Simulation summary

Task: estimate the GLLB-SC result for Mg2SiGeO6 (R3) (+1.5% biaxial strain in the (0001) plane, other dimensions held).
Answer: theoretical smallest valence-to-conduction band gap at the same k-point 7.529 eV

Task: estimate the PBEsol result for LaRu3Si2 (P6/mmm) ((0001) in-plane biaxial strain of -0.8%).
Answer: out-of-plane strain normal to (0001) 0.846 %

Q: What does WC give for a freestanding sheet of ZrSSe?
A: The harmonic average of the effective mass of holes over crystal directions is 0.192 m_e.

Task: estimate the AM05 result for CoTiF6 (Fm-3m) (-3% biaxial strain in the (001) plane) (remark: not the ground state).
Answer: electronic density of states near the Fermi level (within about 0.2 eV) 0.773 states/eV per atom, spin polarization near the Fermi level -100 % and maximum site-projected spin moment 2.704 μ_B